Calculated properties

the zirconium palladium phosphide Zr₃Pd₄P₄ [Immm] was studied in hybrid DFT (HSE06), where its density of states within about 0.4 eV of the Fermi level equals 0.258 states/eV per atom.
Within r2SCAN+rVV10, intermetallic Ni₄Au₂Sn₇ [C2/m] is found to have a density of states within about 0.4 eV of the Fermi level of 0.344 states/eV per atom.
Within DFT (r2SCAN), Sc3Hf2ZrRu3Ir3 [Imm2] is found to have a calculated band gap of 0.00 eV.
intermetallic NbW₂MoCo₈ [P3m1] was studied in DFT-PBEsol, where its density of states within about 0.4 eV of the Fermi level equals 1.489 states/eV per atom.
the intermetallic Ni₂CuAl₃(110) surface [P4/mmm] (6.1 Å thin film) was studied in HSE03, where its work function equals 4.74 eV.
A neutral O vacancy in Ti6Ga2O [Fm-3m] (36-atom cell) was studied in DFT (r2SCAN), where its mean outward shift of the defect site's first shell of neighbours equals -0.046 Å and its largest shift of a host atom equals 0.046 Å.
Within r2SCAN+D3(BJ), an ultrathin sheet of In₂Ga₂Se₃Te [Pm] (1-layer slab) is found to have a formation energy of -0.54 eV per atom.
The (010) surface plane of magnesium tin antimonide MgSn₂Sb₂ [Cmc2₁] (8.6 Å thin film) was studied in HSE03, where its calculated band gap equals 0.26 eV.